Calculated properties

Q: What does PBE give for ScCu2GaO4 (scandium copper gallium oxide) in P-3m1 (+3% biaxial strain parallel to (0001))?
A: The lowest optical phonon at the zone centre (negative if imaginary) is 50.34 cm⁻¹.